* CsKTe (P42/mmc, #131): MACE-MPA-0 (machine-learned potential) compression modulus 12 GPa
* YScPt2Sb2 (P-4m2): LDA average volume per atom 21.5 Å^3/atom